DFT results

We ran r2SCAN+rVV10 on the reaction Si-H* + Ru(EtCp)(dmpd) → Si-Ru(EtCp)* + Hdmpd (Ru(EtCp)(dmpd) = (2,4-dimethylpentadienyl)(ethylcyclopentadienyl)ruthenium) on H-passivated Si(100)-2×1 with each dimer atom bonded to one H (slab cell with a surface area of 1.18 nm²) (remark: not checked against measurements) and found that its reaction energy (from the separated reactants to the adsorbed products) is -0.56 eV, its reaction energy (from the separated reactants to the separated products) is 1.14 eV and its desorption energy of the gaseous product is 1.70 eV.

We ran r2SCAN on an Al_i center in cubic diindium trioxide (ground-state configuration along the migration path) (remark: not checked against measurements) and found that its relaxation volume (charge +3, Fermi level at the valence band top) is 21.1 Å³ and its relaxation volume (charge +3, Fermi level at the conduction band bottom) is 37.3 Å³.

We ran RPBE//rev-vdW-DF2 on Cu2Al3 in P-3m1 and found that its harmonic enthalpy of formation at 298 K is -0.154 eV/atom.

We ran non-spin-polarized r2SCAN+rVV10//rev-vdW-DF2 in VASP on the C2H5* → CH3CH* + H* reaction on IrSi(011) (remark: the same calculation in rev-vdW-DF2 missed its lab check; these minima needn't be the lowest) and found that its forward barrier from the local minimum just before the transition state is 0.981 eV and its reverse barrier from the local minimum just after the transition state is 0.158 eV.

When a 4-atom In cluster on α-cristobalite SiO2(101) with 4.9 single silanols per nm² (lowest form found, unreacted with the surface) is calculated with rev-vdW-DF2 (remark: the same calculation in r2SCAN+rVV10 missed its lab check; may include a change of the surface itself; a larger cell may hold a lower, longer shape; the flat form isn't level), the energy to detach one atom as an isolated adatom is 1.52 eV.

We ran r2SCAN on HfO2 (Pca2₁) ((001) film biaxially strained by -1%, P reversal in 32 f.u., lowest path found, path unconstrained) (remark: not checked against measurements) and found that its switching barrier is 35.7 meV per formula unit.

When the asymmetric 8.9° tilt grain boundary about [111], (0 1 -1)/(1 5 -6) in fcc Ir is calculated with r2SCAN + Landauer transport (remark: this method missed its lab check), the specific resistance is 0.290 fΩ m², the mean electron reflection probability (incident from the (0 1 -1) grain) is 36.5 %, the mean electron reflection probability (incident from the (1 5 -6) grain) is 37.3 % and the Landauer conductance per area is 1.272 ×10¹⁵ S/m².

When an isolated pair of neutral Ti and Cr atoms (lowest electronic state found, spin-unrestricted) is calculated with scalar-relativistic PBE0 (remark: unlike r2SCAN's), the net number of unpaired spins (0.7 Å apart) is 0.00.

We ran rev-vdW-DF2 on Ag adatom on free-standing monolayer h-BN (remark: not checked against measurements) and found that its binding energy of the free neutral atom to the sheet (positive if bound) is 0.19 eV.

When helium interstitial migration in copper dialuminide in I4/mcm (at the highest-energy transition state for diffusion along [001], He coordinated by 4 Al and 4 Cu) is calculated with r2SCAN, the Bader charge of He is -0.14 e and the Bader volume of He is 6.3 Å³.

We ran r2SCAN-D4//ωB97X-D3(BJ) on the gas-phase silylation GaF3 + SiH2Cl2 → Ga(SiHCl2)F2 + HF (remark: not checked against measurements) and found that its reaction enthalpy at 298 K is 46.6 kJ/mol.

When a vacancy of Sr in tetragonal SrTiO3 in I4/mcm (charge -1, spin 1/2, about C1 symmetry, nucleus: Ti with 6 O at 1.85 to 2.08 Å, 2.08 Å from the atom with the most spin, mean of 2 alike) is calculated with r2SCAN on HSE06 geometries (remark: this charge is never the stable one; some of the distortion may be the host's own; in a test radical the isotropic part was over 25% off the all-electron value), the isotropic ⁴⁷Ti hyperfine coupling a is 4.34 MHz and the axial ⁴⁷Ti hyperfine coupling b (A∥ = a + 2b) is -0.18 MHz.

We ran rev-vdW-DF2 on r2SCAN+rVV10 geometries on the reaction Si-C + H2O → Si-OH + H-C of one molecule with one Si-C bond in hydrogen-free silicon oxycarbide glass with 9 atomic percent carbon (simulated as Si42C10O64) (reaction at Si having 3 Si–O and 1 Si–C bonds, cleaving a representative 1.89 Å bond to C that is 4-fold coordinated by Si at 107°, 114° and 117° to the cleaved bond) (remark: barely checked against measurements; the glass is a bond-switching model; probably about 0.2 eV too low, to judge by coupled cluster on molecules) and found that its transition-state energy (relative to the free gas and the empty glass) is 2.45 eV and its activation barrier (from the molecule's lowest state beside the bond) is 2.48 eV.

We ran r2SCAN+rVV10 on pseudomorphic Mg on W(100) (2 monolayers) (remark: the slab's magnetism may be an artefact) and found that its work function is 3.50 eV, its shortest distance from the first layer to substrate W is 2.85 Å and its magnitude of the top layer's Hirshfeld spin moment per atom is 0.00 μB.

We ran rev-vdW-DF2 on the reaction OH* → H* + O* on Al-terminated RuAl(100) and found that its O-H distance in the transition state (breaking bond) is 1.38 Å, its magnitude of the transition state's imaginary frequency (rigid slab) is 1240 cm-1, its net Bader charge on the adsorbate in the transition state is -1.48 e and its zero-point correction to the forward barrier is -0.17 eV.

When the etch step (*Si)2(*SiH)GeH + HF(g) → (*Si)2GeHF + *SiH2 (HF breaking the Ge-Si dimer bond) on Si0.5Ge0.5(100)-(2×1), with one H on each dimer atom (at a site where one Ge atom starts bonded to H at 1.54, Si at 2.40, Si at 2.41, Si at 2.44 Å, 1.22 nm² cell) is calculated with ωB97M-V//r2SCAN+rVV10 (remark: r2SCAN+rVV10 missed its lab check on barriers; one random arrangement of the alloy), the activation barrier (from the adsorbed state) is 1.75 eV, the transition-state energy (relative to the separated reactants) is 1.61 eV, the reverse barrier is 2.05 eV and the overall barrier (largest rise from any state to a later one) is 1.75 eV.

We ran LC-ωPBE-D3(BJ)/SMD//B3LYP-D4 on the reaction in water of the OH⁻ anion with the silicon nitride model compound Si(NH2)F2-N(SiH3)2 to break the Si–N bond (explicit solvation by 3 further H2O, 1 mol dm⁻³ etchant, by an associative mechanism) (remark: this method missed its lab check; in ωB97M-V/SMD it lies below a neighboring minimum, so is no barrier from that side) and found that its Gibbs energy of the fourth transition state relative to the separated reactants (H transfer, 25 °C) is -5.8 kJ/mol.

We ran ωB97X-D3(BJ) on gaseous HCNH (name: iminomethyl radical) and found that its zero-point energy is 0.709 eV.

When gaseous SnH3(SiH3)⁻ (doublet, anion of: trihydrido(silyl)tin) is calculated with ωB97X-D3(BJ) (remark: the ion is at best metastable), the zero-point energy is 1.094 eV, the lowest harmonic wavenumber is 140 cm-1 and the highest harmonic wavenumber is 2102 cm-1.

We ran r2SCAN on the asymmetric 42° grain boundary (0 0 -1)/(0 2 -3) in FeB-type TiSi and found that its radius of the largest interstitial hole, to the nearest nucleus is 2.13 Å.

We ran binary-encounter-Bethe (BEB) theory on Hartree-Fock orbitals with an ωB97M-V threshold on gaseous Rh(C5Me5) (name: (pentamethylcyclopentadienyl)rhodium) (remark: not checked against measurements; Hartree-Fock's electronic state may differ from DFT's) and found that its total electron-impact ionization cross section at 50 eV is 29.8 Å², its total electron-impact ionization cross section at 70 eV is 31.3 Å², its total electron-impact ionization cross section at 100 eV is 30.4 Å², its total electron-impact ionization cross section at 200 eV is 24.1 Å², its total electron-impact ionization cross section at 500 eV is 14.2 Å² and its total electron-impact ionization cross section at 1000 eV is 8.59 Å².

When O atom transfer from adsorbed MoO2Cl2 to the Si-terminated (112) surface of tetragonal MoSi2, leaving MoOCl2* is calculated with r2SCAN+rVV10//rev-vdW-DF2 (remark: the same calculation in rev-vdW-DF2 missed its lab check), the activation barrier from the adsorbed reactant is 0.17 eV and the energy of the transition state relative to the gas-phase reactant is -3.07 eV.

When an O vacancy with added N near the interface of amorphous Al2O3 on bixbyite In2O3(001) (2.4 Å into the bixbyite In2O3 from interface 1) is calculated with HSE06 (remark: one site in one model), the net spin moment (charge state +3) is 2 μB, the length of the N atom's shortest bond, to O (charge state +3) is 1.24 Å, the intrinsic atomic orbital (IAO) charge of the N atom (charge state +3) is -0.11 e and the largest Hirshfeld spin of one atom, on N (charge state +3) is 1.07 μB.

When wurtzite Ga0.75Sc0.25N containing 2.08 at.% boron relative to total cations (stress-free, Ga35Sc12BN48 SQS supercell, one configuration, monodomain) is calculated with r2SCAN+rVV10 (remark: this method missed its lab check), the piezoelectric constant d33 is 9.0 pm/V, the piezoelectric constant d31 is -3.6 pm/V, the piezoelectric constant d15 is -3.0 pm/V and the piezoelectric constant d33,f of a clamped film (along c) is 5.70 pm/V.

We ran r2SCAN on Si vacancy in Zr2Si in I4/mcm and found that its relaxation volume (96-site supercell) is -3.9 Å³.

We ran rev-vdW-DF2//r2SCAN+rVV10 on the reaction MoCl5 → MoCl4* + Cl* at a full inhibitor layer of bis(dimethylamino)dimethylsilane (bound by SiMe2(NMe2)2 → SiC6H17N2* + ½ H2; 2.0 per nm²) on bare Mo(110) (1.54 nm² cell) (remark: not checked against measurements; from a constrained structure, not a true saddle; the inhibitors move aside, over an unknown barrier) and found that its transition-state energy (relative to the separated reactants) is -4.98 eV.

When wurtzite ZnO with Na on 4.17% of the cation sites and Ga on 4.17% of the cation sites (stress-free, one quasi-random Zn44Na2Ga2O48 cell) is calculated with r2SCAN+rVV10 (remark: not checked against measurements), the static permittivity perpendicular to c (at fixed strain) is 8.59 and the static permittivity along c (at fixed strain) is 9.44.

When wurtzite AlN co-doped with Mg (12.5% of cation sites) and Sn (12.5% of cation sites) (stress-free, Al36Mg6Sn6N48 SQS supercell, one configuration, monodomain) is calculated with r2SCAN (remark: the same calculation in r2SCAN+rVV10 missed its lab check), the piezoelectric constant d33 is 6.7 pm/V, the piezoelectric constant d31 is -2.7 pm/V, the piezoelectric constant d15 is -3.3 pm/V and the piezoelectric constant d33,f of a clamped film (along c) is 4.96 pm/V.

We ran r2SCAN on a F_N-As_N pair in wurtzite gallium mononitride (net charge 0 e) (remark: such values missed their lab check, which had only other elements) and found that its initial-state Ga 2p binding-energy shift from the perfect crystal (one atom 4.2 Å from the defect's centre) is 0.10 eV.

When the nearest metal to an H on metal at interstitial H (charge -1) in amorphous Ga2O3 is calculated with HSE06 ΔSCF on r2SCAN geometries (remark: not checked against measurements; a learned potential made the glass; without the cell's charged background, about 0.2 eV higher per unit of positive charge; some sites aren't minima in HSE06; some sites include a lasting rearrangement of the glass; most sites probably have a lower form), the core-level Ga 2p binding-energy shift (relative to its element's mean in the defect-free film, mean over 16 sites where that is Ga) is -0.38 eV, the core-level Ga 2p binding-energy shift (relative to its element's mean in the defect-free film, lowest of 16 sites where that is Ga) is -0.92 eV, the core-level Ga 2p binding-energy shift (relative to its element's mean in the defect-free film, highest of 16 sites where that is Ga) is 0.11 eV, the core-level Ga 2p binding-energy shift (relative to its element's mean in the defect-free film, mean over the 9 sites where it's bonded to 3 O and 1 H) is -0.23 eV and the core-level Ga 2p binding-energy shift (relative to its element's mean in the defect-free film, mean over the 6 sites where it's bonded to 4 O and 1 H) is -0.50 eV.

When the gas-phase electron-impact dissociative ionization CF3CN + e⁻ → CF3C⁺ (rearranged) + N + 2e⁻ (parent molecule: trifluoroacetonitrile) is calculated with CCSD(T)//ωB97X-D3(BJ), the thermochemical threshold energy at 0 K is 17.66 eV.

We ran r2SCAN+rVV10 on the reaction Mg-O + H2O → Mg-OH + H-O of one molecule with one Mg-O bond in a-MgAl2O4 (at one 2.05 Å bond picked as typical, with the attacked Mg bonded to 5 O, and the leaving O to 3 Al and 1 Mg at angles of 96°, 111° and 114° to the bond, with the molecule beside it, before it reacts) (remark: a learned potential made the glass; other bonds change too) and found that its distance from the attacked Mg to the leaving O is 2.18 Å, its distance from the attacked Mg to the molecule's O is 2.75 Å, its distance from the molecule's O to the transferred H is 1.08 Å and its distance from the leaving O to the transferred H is 1.34 Å.